Simulation summary

DFT-HSE06 predicts that Nb₂Ta₃Al (R3̄m, No. 166) has a density of states within about 0.4 eV of the Fermi level of 0.721 states/eV per atom.
DFT-r2SCAN predicts that a V_Zn× center (6-fold site) in MgCu₆Zn₆ (P6/mmm, No. 191) (cell size N_atoms = 39) has a density of states within about 0.4 eV of the Fermi level of 0.285 states/eV per atom.
DFT-HSE06 gives a V_B× center in Ba₂SrPt₇B₂ (C2/m, No. 12) (cell size N_atoms = 36) a density of states within about 0.4 eV of the Fermi level of 0.235 states/eV per atom.
SCAN gives a neutral Pd vacancy in Mg3YPd4 (P4/mmm) (32-atom cell) a density of states within about 0.4 eV of the Fermi level of 0.383 states/eV per atom.
DFT-PBEsol gives an Al_Ni center in Ti₃Ni (Imm2, No. 44) (11.1% Al doping) a density of states within about 0.4 eV of the Fermi level of 1.189 states/eV per atom.
DFT-PBEsol gives Zr₄CuAs (P4/mcc, No. 124) a density of states within about 0.4 eV of the Fermi level of 0.898 states/eV per atom.
DFT-HSE06 predicts that an Al_Ti× center in TiW₂Mo₄Al (R3̄m, No. 166) (cell size N_atoms = 32) has a density of states within about 0.4 eV of the Fermi level of 0.695 states/eV per atom.
r²SCAN+SOC predicts that a Rh_Ge× center in CaPdRhGe₂ (I4̄m2, No. 119) (cell size N_atoms = 25) has a density of states within about 0.4 eV of the Fermi level of 0.493 states/eV per atom.
DFT-HSE06 gives a Cd_Al center in Pt₅AlSi (P4/mmm, No. 123) (1 out of 4) a density of states within about 0.4 eV of the Fermi level of 0.347 states/eV per atom.
rVV10 predicts that HfSnSe2Te2 (P-3m1) has a density of states within about 0.4 eV of the Fermi level of 0.232 states/eV per atom.
vdW-DF3-opt1 gives Ca₃YAu₄ (Im3̄m, No. 229) a density of states within about 0.4 eV of the Fermi level of 0.631 states/eV per atom.
DFT-r2SCAN gives Y₂CuZn₄Ga₃ (P4̄m2, No. 115) a density of states within about 0.4 eV of the Fermi level of 0.324 states/eV per atom.